Relaxed structures from a DFT study of these cases:
- Si on Ga's site with added H near the interface of amorphous Al2O3 on β-Ga2O3(-201)
- Si on Ga's site near the interface of amorphous Al2O3 on β-Ga2O3(-201)

They can include metastable forms and reference structures, such as a clean host or a free molecule. Learned potentials proposed many of the starting structures, and made any amorphous part.

A periodic cell (Al48Ga59HO162Si), relaxed in r2SCAN:
271
Lattice="10.5862 0 0 0.3246 10.5813 0 0 0 25.3893" pbc="T T T"
Al 0.462 9.929 0.023
Ga 5.971 8.678 0.12
Ga 3.682 6.651 0.213
Ga 9.879 2.248 0.342
Ga 7.828 0.142 0.411
Ga 1.693 4.227 0.444
O 3.383 4.849 0.805
O 5.451 6.937 0.77
O 7.609 9.072 1.021
O 0.984 2.662 1.073
O 6.206 4.016 1.149
O 0.405 5.511 1.056
O 8.392 6.13 1.145
O 4.766 9.951 1.085
O 9.59 0.466 1.166
O 6.654 1.433 1.247
O 3.883 1.906 1.226
O 2.609 7.691 1.263
O 10.491 8.492 1.291
O 1.848 10.426 1.298
O 8.807 3.383 1.387
Ga 6.459 5.878 2.01
Ga 4.343 3.756 2.077
Ga 2.079 1.596 2.222
Ga 1.042 7.183 2.23
Ga 8.693 8.02 2.175
Ga 3.214 9.271 2.153
Ga 5.069 0.787 2.41
Ga 7.271 2.894 2.475
Ga 9.382 4.943 2.466
Ga 10.843 10.11 2.62
O 2.764 3.207 3.148
O 4.942 5.303 3.116
O 7.123 7.354 3.142
O 9.898 6.713 3.241
O 3.317 0.377 3.283
O 5.506 2.518 3.324
O 7.669 4.634 3.347
O 2.073 6.029 3.415
O 4.286 8.185 3.404
O 1.493 8.827 3.39
O 9.26 9.442 3.444
O 0.631 1.073 3.478
O 6.454 10.25 3.499
O 8.326 1.763 3.589
O 10.522 3.927 3.557
Ga 3.787 6.49 3.945
Ga 5.988 8.527 4.007
Ga 7.794 0.096 4.147
Ga 10.012 2.262 4.142
Ga 1.662 4.355 4.062
Ga 3.188 0.521 5.14
Ga 9.752 6.888 5.113
Ga 5.374 2.644 5.183
Ga 7.562 4.773 5.197
Ga 1.378 8.956 5.228
O 4.883 0.958 5.726
O 9.264 5.218 5.734
O 0.843 7.286 5.745
O 7.063 3.094 5.759
O 3.058 9.438 5.758
O 1.496 4.492 5.933
O 3.667 6.603 5.858
O 8.61 8.058 5.945
O 5.854 8.705 5.897
O 7.678 0.264 5.989
O 2.06 1.712 5.963
O 9.867 2.397 5.99
O 4.226 3.833 5.956
O 6.414 5.959 5.959
O 10.793 10.167 5.974
Ga 4.855 5.378 6.936
Ga 1.904 6.229 6.931
Ga 4.103 8.346 6.917
Ga 0.498 1.136 6.971
Ga 8.101 2.032 6.998
Ga 2.677 3.243 6.968
Ga 10.289 4.149 6.98
Ga 7.06 7.491 6.951
Ga 9.231 9.595 6.97
Ga 6.248 10.483 6.969
O 9.312 0.782 7.987
O 6.544 1.445 8.015
O 0.919 2.903 7.985
O 8.73 3.574 8.023
O 3.11 5.032 7.996
O 0.374 5.656 8.037
O 5.265 7.12 7.988
O 2.545 7.76 7.971
O 7.456 9.229 7.979
O 4.717 9.866 8.015
O 1.52 0.075 8.248
O 10.26 8.545 8.247
O 3.699 2.202 8.252
O 5.848 4.366 8.296
O 8.072 6.447 8.253
Ga 1.391 8.951 8.732
Ga 3.235 0.5 8.759
Ga 5.4 2.649 8.79
Ga 7.574 4.766 8.804
Ga 9.782 6.853 8.785
Ga 9.164 0.941 9.825
Ga 0.778 3.072 9.827
Ga 2.928 5.209 9.831
Ga 5.112 7.303 9.822
Ga 7.32 9.37 9.825
O 0.277 1.387 10.407
O 9.009 9.835 10.412
O 2.458 3.539 10.458
O 6.791 7.718 10.473
O 8.015 2.13 10.635
O 10.213 4.272 10.635
O 6.148 10.569 10.609
O 3.08 0.606 10.656
O 5.276 2.789 10.679
O 7.455 4.913 10.698
O 4.557 5.702 10.651
O 9.688 7.027 10.685
O 3.83 8.37 10.735
O 1.31 9.032 10.665
O 1.893 6.505 10.78
Ga 1.315 0.337 11.605
Ga 6.471 1.518 11.636
Ga 8.665 3.659 11.649
Si 2.334 7.988 11.639
Ga 10.026 8.775 11.633
Ga 4.631 9.989 11.633
Ga 3.524 2.42 11.66
Ga 5.74 4.486 11.741
Ga 0.245 5.772 11.688
Ga 7.878 6.64 11.712
H 3.974 6.317 11.843
O 10.699 10.29 12.606
O 4.705 1.151 12.719
O 1.988 1.79 12.669
O 4.144 3.935 12.718
O 3.545 6.756 12.721
O 8.55 8.172 12.7
O 2.802 9.411 12.672
O 7.506 0.45 12.836
O 9.703 2.588 12.834
O 6.942 3.295 12.765
O 9.143 5.455 12.787
O 6.335 6.054 12.755
O 0.896 7.603 12.764
O 5.667 8.915 12.844
O 1.29 4.687 12.858
Ga 9.205 0.906 13.344
Ga 0.805 2.996 13.392
Ga 7.368 9.361 13.422
Ga 2.947 5.064 13.508
Ga 5.233 7.283 13.528
Al 2.783 9.718 14.447
Al 4.657 1.223 14.521
Al 6.89 3.391 14.561
Al 9.136 5.518 14.606
Al 0.601 7.66 14.607
O 4.433 10.159 14.927
O 6.287 1.767 15.003
O 1.293 0.248 15.129
O 8.552 3.894 15.085
O 0.198 5.997 15.099
O 9.08 0.986 15.181
O 0.744 2.936 15.224
O 5.669 4.542 15.24
O 2.206 8.213 15.182
O 2.902 5.107 15.296
O 8 6.691 15.332
O 7.252 9.49 15.263
O 3.52 2.331 15.359
O 5.297 7.372 15.353
O 10 8.758 15.387
Al 1.851 1.72 16.008
Al 6.432 6.081 15.968
Al 7.301 0.686 16.118
Al 4.075 3.903 16.126
Al 9.64 2.749 16.216
Al 5.557 9.071 16.189
Al 10.494 10.363 16.172
Al 8.462 8.297 16.432
Al 1.355 5.17 16.467
Al 2.347 8.316 17.005
O 5.634 0.142 17.056
O 0.107 1.386 17.113
O 7.97 2.268 17.056
O 10.48 4.191 17.189
O 8.722 10.202 17.228
O 1.494 6.789 17.35
O 6.741 8.076 17.341
O 3.952 9.066 17.269
O 2.655 4.181 17.433
O 6.934 5.245 17.424
O 1.04 9.475 17.442
O 2.599 1.047 17.544
O 5.095 3.507 17.681
O 9.31 7.189 17.704
Al 4.088 0.159 17.927
Al 6.98 3.398 18.109
Al 1.069 0.442 18.292
Al 8.225 5.933 18.384
Al 3.811 4.112 18.738
Al 0.323 7.414 18.7
Al 7.801 0.527 18.827
Al 10.227 4.095 18.927
O 8.475 4.239 18.994
Al 6.628 8.262 19.122
O 6.632 1.901 19.168
O 10.704 5.741 19.558
O 2.11 7.91 19.6
O 4.371 0.444 19.669
O 4.174 5.564 19.657
O 7.489 6.801 19.729
O 4.924 8.338 19.709
O 7.553 9.624 19.702
O 0.48 2.861 19.848
O 9.163 0.683 19.873
O 10.303 8.582 19.92
O 1.179 0.165 19.955
O 3.488 2.931 20.005
Al 3.609 7.176 20.118
Al 5.221 2.062 20.281
Al 1.944 3.059 20.829
Al 4.417 9.711 20.798
Al 10.536 1.266 20.908
Al 1.235 9.099 20.852
Al 9.062 9.598 20.875
O 5.819 3.717 20.956
Al 5.033 5.295 21.339
Al 0.329 5.814 21.311
Al 7.99 6.492 21.407
O 1.667 4.652 21.668
O 9.243 5.232 21.832
O 4.091 6.857 21.797
O 2.919 9.416 21.763
O 8.649 8.03 21.928
O 10.604 10.232 21.914
O 5.401 1.47 21.972
O 1.573 1.812 21.956
O 0.913 7.324 21.988
O 6.408 6.233 22.076
O 5.558 9.31 22.073
O 9.5 2.204 22.223
O 8.149 10.556 22.299
Al 6.168 0.064 22.743
Al 5.612 3.129 22.764
O 4.291 4.397 22.754
Al 5.486 7.64 22.829
Al 8.894 3.726 22.893
Al 9.26 0.644 23.216
Al 2.653 4.75 23.174
O 7.197 3.699 23.483
Al 3.106 9.405 23.559
Al 1.741 1.71 23.683
Al 0.985 7.365 23.727
Al 8.63 8.277 23.684
O 6.92 7.954 23.988
O 3.062 0.525 24.093
O 2.066 3.397 24.148
O 2.2 6.131 24.199
O 9.872 7.028 24.227
O 4.272 8.158 24.177
O 1.525 8.949 24.249
O 0.238 1.018 24.349
O 5.278 2.412 24.403
O 9.763 4.138 24.394
O 9.414 9.72 24.391
O 6.209 10.492 24.493
O 8.263 1.662 24.659
Al 4.497 0.963 25.143
Al 6.826 2.875 25.148
Al 9.588 5.645 25.288

A periodic cell (Al48Ga59HO162Si, charge +2), relaxed in r2SCAN:
271
Lattice="10.5862 0 0 0.3246 10.5813 0 0 0 25.3893" pbc="T T T"
Al 0.461 9.934 0.022
Ga 5.973 8.677 0.124
Ga 3.68 6.655 0.209
Ga 9.88 2.257 0.343
Ga 7.828 0.14 0.417
Ga 1.69 4.235 0.434
O 3.374 4.857 0.835
O 5.445 6.942 0.798
O 0.983 2.678 1.099
O 0.396 5.515 1.081
O 7.599 9.078 1.052
O 4.765 9.947 1.109
O 9.591 0.468 1.183
O 3.881 1.909 1.242
O 6.209 4.014 1.165
O 8.387 6.132 1.168
O 6.652 1.425 1.277
O 2.615 7.683 1.291
O 10.486 8.489 1.314
O 1.849 10.427 1.317
O 8.823 3.378 1.429
Ga 6.46 5.879 2.017
Ga 4.341 3.756 2.083
Ga 2.079 1.599 2.225
Ga 1.038 7.178 2.231
Ga 8.691 8.02 2.182
Ga 3.215 9.273 2.154
Ga 5.075 0.785 2.409
Ga 7.272 2.892 2.478
Ga 9.388 4.94 2.473
Ga 10.842 10.109 2.622
O 4.946 5.299 3.144
O 2.773 3.199 3.186
O 7.126 7.351 3.174
O 3.319 0.381 3.299
O 5.506 2.519 3.343
O 9.896 6.712 3.263
O 7.672 4.634 3.367
O 2.063 6.037 3.45
O 4.278 8.195 3.44
O 1.489 8.828 3.406
O 0.633 1.068 3.502
O 9.265 9.438 3.472
O 6.443 10.259 3.537
O 8.316 1.772 3.627
O 10.516 3.939 3.599
Ga 3.784 6.493 3.937
Ga 5.987 8.531 4.005
Ga 7.795 0.097 4.147
Ga 10.01 2.262 4.138
Ga 1.663 4.354 4.064
Ga 3.188 0.521 5.14
Ga 9.756 6.89 5.118
Ga 5.376 2.643 5.187
Ga 7.565 4.773 5.202
Ga 1.379 8.959 5.229
O 4.874 0.968 5.755
O 7.054 3.104 5.79
O 9.258 5.23 5.765
O 0.838 7.297 5.773
O 3.05 9.447 5.784
O 1.503 4.494 5.948
O 3.671 6.601 5.872
O 5.855 8.703 5.912
O 7.679 0.262 6
O 2.067 1.707 5.987
O 9.871 2.399 6
O 4.234 3.828 5.987
O 6.422 5.954 5.989
O 8.617 8.054 5.969
O 10.799 10.163 6
Ga 4.857 5.379 6.942
Ga 1.91 6.23 6.928
Ga 4.105 8.345 6.913
Ga 0.498 1.139 6.973
Ga 8.104 2.031 6.995
Ga 2.679 3.242 6.974
Ga 10.293 4.149 6.977
Ga 7.064 7.494 6.957
Ga 9.231 9.597 6.973
Ga 6.25 10.482 6.967
O 9.31 0.786 7.995
O 6.548 1.443 8.024
O 0.92 2.909 7.994
O 8.735 3.573 8.032
O 3.11 5.041 8.01
O 0.379 5.656 8.048
O 5.262 7.124 8.001
O 2.549 7.759 7.98
O 7.454 9.231 7.988
O 4.721 9.864 8.025
O 1.523 0.079 8.255
O 3.7 2.204 8.265
O 5.851 4.366 8.306
O 8.074 6.449 8.264
O 10.261 8.547 8.254
Ga 3.237 0.499 8.749
Ga 1.392 8.955 8.716
Ga 5.404 2.648 8.781
Ga 7.578 4.766 8.794
Ga 9.786 6.854 8.773
Ga 9.165 0.946 9.829
Ga 0.776 3.073 9.83
Ga 2.936 5.207 9.834
Ga 5.12 7.303 9.825
Ga 7.323 9.38 9.828
O 0.281 1.387 10.392
O 2.458 3.541 10.439
O 9.014 9.836 10.397
O 6.795 7.723 10.453
O 3.086 0.601 10.642
O 8.013 2.137 10.622
O 10.216 4.278 10.624
O 4.565 5.7 10.621
O 1.32 9.028 10.643
O 6.147 10.572 10.601
O 5.278 2.789 10.666
O 7.459 4.915 10.682
O 9.698 7.027 10.668
O 3.841 8.368 10.719
O 1.904 6.502 10.759
Ga 1.321 0.337 11.593
Ga 6.473 1.524 11.639
Ga 3.527 2.425 11.648
Si 2.34 7.988 11.622
Ga 10.032 8.774 11.62
Ga 4.633 9.997 11.639
Ga 8.666 3.665 11.65
Ga 5.742 4.489 11.728
Ga 0.246 5.778 11.689
Ga 7.878 6.643 11.698
H 3.97 6.328 11.848
O 1.985 1.804 12.63
O 2.806 9.415 12.649
O 10.701 10.292 12.573
O 4.705 1.156 12.7
O 6.941 3.3 12.746
O 4.136 3.954 12.679
O 6.322 6.068 12.712
O 3.545 6.763 12.709
O 0.897 7.6 12.737
O 8.543 8.179 12.665
O 7.521 0.442 12.804
O 9.714 2.578 12.801
O 1.3 4.682 12.828
O 9.139 5.458 12.761
O 5.681 8.909 12.813
Ga 9.213 0.904 13.341
Ga 0.805 2.997 13.387
Ga 7.374 9.365 13.422
Ga 2.945 5.064 13.506
Ga 5.239 7.29 13.523
Al 2.783 9.719 14.442
Al 4.658 1.221 14.52
Al 6.896 3.393 14.562
Al 9.136 5.525 14.598
Al 0.603 7.663 14.612
O 4.439 10.151 14.89
O 6.292 1.763 14.968
O 8.565 3.896 15.046
O 1.296 0.264 15.092
O 0.202 5.995 15.067
O 9.081 0.982 15.163
O 0.748 2.945 15.205
O 5.673 4.552 15.216
O 2.209 8.215 15.168
O 7.25 9.491 15.248
O 3.52 2.337 15.334
O 2.907 5.112 15.281
O 7.994 6.698 15.3
O 5.296 7.374 15.332
O 9.996 8.763 15.367
Al 1.849 1.722 16
Al 6.436 6.09 15.969
Al 7.293 0.698 16.119
Al 4.08 3.904 16.122
Al 9.639 2.761 16.21
Al 5.552 9.074 16.184
Al 10.487 10.367 16.171
Al 8.46 8.299 16.433
Al 1.357 5.171 16.467
O 5.623 0.153 17.026
O 7.96 2.291 17.012
Al 2.344 8.321 17.009
O 0.108 1.395 17.093
O 10.48 4.194 17.178
O 3.952 9.073 17.25
O 8.715 10.21 17.22
O 1.482 6.794 17.33
O 6.733 8.073 17.327
O 2.66 4.184 17.416
O 6.947 5.243 17.408
O 1.042 9.492 17.421
O 2.6 1.052 17.53
O 5.098 3.513 17.664
O 9.306 7.188 17.692
Al 4.088 0.164 17.925
Al 6.982 3.396 18.1
Al 1.067 0.454 18.288
Al 8.233 5.924 18.384
Al 3.812 4.11 18.732
Al 0.319 7.404 18.703
Al 7.795 0.508 18.844
Al 10.228 4.085 18.922
O 8.476 4.226 18.983
O 6.633 1.891 19.149
Al 6.622 8.245 19.121
O 10.696 5.733 19.553
O 2.108 7.905 19.581
O 4.376 0.437 19.665
O 4.173 5.559 19.654
O 7.489 6.789 19.725
O 4.919 8.332 19.706
O 7.548 9.606 19.703
O 0.483 2.848 19.838
O 1.175 0.16 19.948
O 9.158 0.673 19.881
O 10.302 8.575 19.917
O 3.49 2.923 19.993
Al 3.603 7.17 20.119
Al 5.225 2.056 20.28
Al 1.947 3.05 20.823
Al 1.235 9.096 20.846
Al 4.417 9.705 20.798
Al 10.535 1.259 20.911
Al 9.061 9.583 20.881
O 5.819 3.71 20.953
Al 5.031 5.288 21.337
Al 0.327 5.804 21.309
Al 7.988 6.481 21.407
O 1.665 4.642 21.665
O 9.244 5.224 21.84
O 4.085 6.85 21.8
O 2.915 9.408 21.761
O 8.649 8.019 21.929
O 10.604 10.225 21.92
O 5.405 1.464 21.974
O 1.571 1.806 21.955
O 0.916 7.312 21.988
O 6.406 6.229 22.077
O 5.545 9.305 22.087
O 9.499 2.198 22.235
O 8.146 10.539 22.314
Al 6.163 0.057 22.751
Al 5.61 3.124 22.76
O 4.289 4.391 22.754
Al 5.483 7.63 22.83
Al 8.894 3.722 22.901
Al 9.26 0.638 23.216
Al 2.65 4.745 23.168
O 7.193 3.696 23.488
Al 3.103 9.397 23.556
Al 1.738 1.707 23.68
Al 0.981 7.36 23.726
Al 8.627 8.279 23.68
O 6.918 7.951 23.999
O 3.055 0.518 24.101
O 2.063 3.394 24.153
O 2.191 6.116 24.217
O 9.869 7.03 24.238
O 4.266 8.143 24.193
O 1.524 8.941 24.262
O 0.236 1.02 24.363
O 5.27 2.412 24.41
O 9.752 4.13 24.421
O 9.408 9.721 24.408
O 6.203 10.49 24.509
O 8.257 1.669 24.684
Al 4.487 0.967 25.141
Al 6.819 2.878 25.142
Al 9.582 5.651 25.298

A periodic cell (Al48Ga59HO162Si, charge +2), relaxed in r2SCAN:
271
Lattice="10.5862 0 0 0.3246 10.5813 0 0 0 25.3893" pbc="T T T"
Al 0.463 9.932 0.023
Ga 5.977 8.676 0.123
Ga 3.684 6.655 0.206
Ga 9.886 2.254 0.344
Ga 7.834 0.138 0.418
Ga 1.695 4.233 0.434
O 3.38 4.855 0.832
O 5.451 6.941 0.795
O 0.99 2.675 1.098
O 0.4 5.513 1.079
O 7.604 9.076 1.051
O 4.77 9.945 1.11
O 9.597 0.465 1.184
O 3.888 1.907 1.242
O 6.216 4.011 1.163
O 8.393 6.131 1.167
O 6.659 1.423 1.276
O 2.623 7.682 1.292
O 10.493 8.487 1.315
O 1.856 10.426 1.318
O 8.831 3.376 1.427
Ga 6.469 5.878 2.012
Ga 4.35 3.755 2.079
Ga 2.088 1.597 2.225
Ga 1.046 7.177 2.231
Ga 8.7 8.019 2.181
Ga 3.223 9.271 2.154
Ga 5.086 0.783 2.408
Ga 7.283 2.889 2.477
Ga 9.397 4.938 2.47
Ga 10.852 10.108 2.624
O 4.956 5.298 3.137
O 2.783 3.197 3.182
O 7.136 7.349 3.171
O 3.331 0.379 3.301
O 5.519 2.516 3.341
O 9.906 6.709 3.263
O 7.683 4.63 3.365
O 2.074 6.036 3.447
O 4.29 8.195 3.438
O 1.501 8.828 3.408
O 0.646 1.067 3.504
O 9.275 9.436 3.472
O 6.456 10.26 3.539
O 8.33 1.769 3.625
O 10.525 3.935 3.596
Ga 3.796 6.492 3.93
Ga 6 8.53 4.003
Ga 7.809 0.095 4.15
Ga 10.023 2.26 4.142
Ga 1.671 4.352 4.055
Ga 3.211 0.511 5.141
Ga 9.77 6.886 5.117
Ga 5.399 2.638 5.185
Ga 7.586 4.767 5.2
Ga 1.396 8.96 5.233
O 4.894 0.965 5.762
O 7.081 3.094 5.784
O 9.278 5.225 5.767
O 0.854 7.295 5.769
O 3.07 9.439 5.792
O 1.512 4.484 5.939
O 3.689 6.599 5.864
O 5.878 8.703 5.908
O 7.702 0.261 6.004
O 2.091 1.691 6.002
O 9.897 2.394 6.006
O 4.252 3.823 5.973
O 6.442 5.955 5.975
O 8.638 8.052 5.974
O 10.814 10.163 5.998
Ga 4.882 5.376 6.929
Ga 1.926 6.228 6.912
Ga 4.129 8.332 6.918
Ga 0.516 1.128 6.983
Ga 8.126 2.027 7.001
Ga 2.698 3.24 6.963
Ga 10.319 4.143 6.98
Ga 7.079 7.492 6.956
Ga 9.256 9.592 6.982
Ga 6.278 10.475 6.964
O 9.334 0.786 8.006
O 6.569 1.436 8.033
O 0.954 2.906 8.009
O 8.768 3.565 8.035
O 3.122 5.029 7.972
O 0.403 5.654 8.047
O 5.291 7.123 7.996
O 2.575 7.739 7.994
O 7.482 9.232 7.992
O 4.749 9.856 8.018
O 5.901 4.332 8.249
O 1.537 0.055 8.26
O 3.713 2.207 8.276
O 8.097 6.447 8.253
O 10.294 8.544 8.26
Ga 3.254 0.489 8.704
Ga 5.422 2.646 8.778
Ga 7.605 4.763 8.774
Ga 9.805 6.854 8.767
Ga 1.425 8.93 8.76
Ga 9.2 0.95 9.843
Ga 0.823 3.072 9.847
Ga 2.972 5.261 9.78
Ga 5.159 7.265 9.844
Ga 7.357 9.393 9.833
O 0.324 1.38 10.402
O 4.667 5.596 10.441
O 6.831 7.734 10.448
O 9.05 9.839 10.409
O 2.516 3.576 10.466
O 5.856 0.01 10.606
O 3.123 0.574 10.609
O 8.041 2.146 10.638
O 10.26 4.275 10.632
O 5.266 2.797 10.68
O 7.503 4.918 10.664
O 9.714 7.024 10.661
O 3.899 8.346 10.745
O 1.372 8.995 10.677
O 1.948 6.48 10.789
Ga 3.542 2.259 11.549
Ga 1.332 0.286 11.613
Ga 5.786 4.56 11.646
Ga 10.075 8.76 11.635
Ga 4.671 9.962 11.616
Ga 6.5 1.544 11.657
Ga 8.701 3.68 11.651
Ga 0.259 5.795 11.682
Ga 7.895 6.666 11.702
Si 2.438 7.929 11.701
H 3.431 4.363 11.837
O 2.004 1.812 12.593
O 3.993 4.159 12.612
O 2.812 9.484 12.644
O 10.705 10.296 12.592
O 4.714 1.193 12.705
O 6.893 3.329 12.732
O 6.302 6.099 12.674
O 8.563 8.187 12.67
O 7.537 0.458 12.82
O 9.744 2.597 12.81
O 1.31 4.718 12.844
O 9.134 5.456 12.753
O 0.852 7.605 12.752
O 5.706 8.935 12.813
O 3.394 6.984 12.891
Ga 9.232 0.923 13.349
Ga 0.853 3.014 13.386
Ga 5.158 7.31 13.446
Ga 7.395 9.369 13.43
Ga 2.819 5.383 13.612
Al 2.772 9.729 14.447
Al 4.654 1.22 14.531
Al 6.886 3.399 14.551
Al 9.135 5.53 14.591
Al 0.565 7.693 14.62
O 4.433 10.154 14.888
O 6.288 1.77 14.962
O 8.553 3.902 15.031
O 1.293 0.29 15.091
O 0.2 6.01 15.071
O 9.084 1.007 15.171
O 0.754 2.968 15.205
O 5.643 4.548 15.183
O 2.164 8.244 15.188
O 3.516 2.352 15.324
O 7.994 6.704 15.287
O 5.305 7.386 15.28
O 7.252 9.505 15.252
O 2.895 5.143 15.354
O 9.968 8.789 15.379
Al 6.42 6.096 15.918
Al 1.843 1.741 16.007
Al 7.28 0.71 16.124
Al 4.067 3.907 16.127
Al 9.626 2.768 16.201
Al 5.54 9.071 16.163
Al 10.473 10.386 16.185
Al 8.44 8.312 16.432
Al 1.336 5.174 16.506
O 5.608 0.162 17.013
O 7.944 2.311 17.002
Al 2.322 8.333 17.021
O 0.105 1.416 17.098
O 10.452 4.204 17.181
O 3.94 9.073 17.244
O 8.703 10.235 17.229
O 1.462 6.802 17.348
O 6.72 8.089 17.322
O 2.625 4.155 17.438
O 6.928 5.254 17.37
O 1.027 9.512 17.428
O 2.598 1.058 17.53
O 5.082 3.528 17.661
O 9.288 7.199 17.69
Al 4.08 0.161 17.921
Al 6.965 3.407 18.089
Al 1.063 0.472 18.291
Al 8.2 5.936 18.361
Al 3.794 4.108 18.739
Al 0.296 7.407 18.709
Al 7.782 0.514 18.85
Al 10.198 4.093 18.928
O 8.446 4.244 18.976
O 6.619 1.899 19.14
Al 6.607 8.254 19.115
O 10.681 5.738 19.556
O 2.1 7.917 19.583
O 4.37 0.437 19.661
O 4.155 5.56 19.655
O 7.47 6.793 19.716
O 4.907 8.335 19.704
O 7.535 9.611 19.706
O 0.463 2.858 19.843
O 9.144 0.68 19.889
O 10.291 8.583 19.919
O 1.165 0.172 19.951
O 3.479 2.92 19.999
Al 3.592 7.174 20.12
Al 5.215 2.057 20.279
Al 1.933 3.054 20.822
Al 1.228 9.105 20.845
Al 4.409 9.708 20.797
Al 10.524 1.264 20.914
Al 9.052 9.587 20.883
O 5.809 3.711 20.951
Al 5.022 5.291 21.335
Al 0.318 5.806 21.312
Al 7.979 6.481 21.396
O 1.657 4.645 21.666
O 9.235 5.224 21.836
O 4.078 6.853 21.8
O 2.908 9.414 21.761
O 8.643 8.017 21.924
O 10.598 10.227 21.921
O 5.402 1.464 21.972
O 1.561 1.81 21.955
O 0.91 7.315 21.988
O 6.399 6.229 22.073
O 5.538 9.306 22.085
O 9.491 2.199 22.237
O 8.142 10.536 22.318
Al 6.157 0.057 22.751
Al 5.606 3.126 22.759
O 4.286 4.393 22.756
Al 5.48 7.631 22.828
Al 8.889 3.725 22.901
Al 9.256 0.638 23.22
Al 2.646 4.747 23.167
O 7.19 3.695 23.487
Al 3.102 9.398 23.555
Al 1.737 1.707 23.679
Al 0.981 7.361 23.725
Al 8.625 8.279 23.675
O 6.917 7.952 23.995
O 3.055 0.518 24.101
O 2.062 3.394 24.152
O 2.189 6.117 24.217
O 9.869 7.031 24.236
O 4.264 8.142 24.192
O 1.525 8.941 24.262
O 0.236 1.019 24.364
O 5.27 2.41 24.409
O 9.752 4.133 24.417
O 9.408 9.719 24.408
O 6.2 10.489 24.508
O 8.259 1.667 24.684
Al 4.487 0.965 25.141
Al 6.82 2.875 25.139
Al 9.585 5.651 25.295
